According to rev-vdW-DF2, Hf2ZrSnSe8 [C2/m] (remark: doubtful: it includes the strain energy of another functional's geometry) has a formation energy of -1.1 eV per atom.

According to r2SCAN, ordered PbS$_{0.8}$Te$_{0.2}$ [R-3m] (-1% biaxial strain in the (11-20) plane) has a volume of 28 Å³ per atom.

According to PET-MAD-S 1.6 (machine-learned potential), Zr2AgGa [Pmm2] (remark: doubtful) has a formation energy of -0.3 eV per atom.

According to MACE-MPA-0 (machine-learned potential), ordered PdGe$_{0.5}$Si$_{0.5}$ [Pmc2$_1$] (remark: without LO-TO splitting) has a highest zone-center phonon of 298 cm⁻¹.

According to HSE03, TaGeP [P4/nmm] has a calculated band gap of 0.0 eV.

According to WC, Lu$_2$GaTe [R-3m] has a density of states within about 0.2 eV of the Fermi level of 0.337 states/eV per atom and a mean Fermi velocity of 6.174 10⁵ m/s.

According to HSE06, ordered KCaI$_{0.5}$Br$_{2.5}$ [Amm2] has a highest zone-centre vibration of the computed cell of 207.8 cm⁻¹ and an energy of mixing from KCaBr3 and KCaI3 in the Cmcm structure of 8.061 meV/atom.

At the r2SCAN level, C40 VSi2 [P6422] (remark: without LO-TO splitting) shows a highest zone-center phonon of 429 cm⁻¹.

According to r2SCAN, W$_2$Re [Cmmm] (remark: without LO-TO splitting) has a highest zone-center phonon of 208 cm⁻¹.

According to MACE-MPA-0 (machine-learned potential), Sc$_2$GeTe [P6$_3$/mmc] (+1.2% uniaxial strain along [11-20]) has an energy relative to the unstrained cell of 0.945 meV/atom and a uniaxial stress, positive in tension of 1.079 GPa.

At the WC level, ordered Mg$_{0.25}$Zn$_{0.75}$Se$_{0.25}$Te$_{0.5}$S$_{0.25}$ [Pm] shows a calculated band gap of 0.3 eV.

According to r2SCAN, SnZrGe$_2$O$_7$ [C2] (remark: without LO-TO splitting) has a highest zone-center phonon of 889 cm⁻¹.

At the PBEsol level, RbHgBiBr$_3$Cl$_3$ [P1] shows an electron effective mass of 0.82 electron masses.

In experiments on Ca3P2O8 (phase not stated), the refractive index is 1.629 (at 589 nm). At the PBEsol level, Ca$_3$P$_2$O$_8$ [C2/m] (remark: doubtful: it relaxed to a cell whose proportions differ from the given one's by over 8%) shows a lowest optical phonon at the zone centre (negative if imaginary) of -67.46 cm⁻¹, a mean electronic relative permittivity of 3.290 and a long-wavelength refractive index (mean over directions) of 1.814.

At the mBJ level, LiSnN [P6$_3$mc] shows a calculated band gap of 1.4 eV.

At the LDA level, MgSnTe [F-43m] shows a formation energy of 0.1 eV per atom.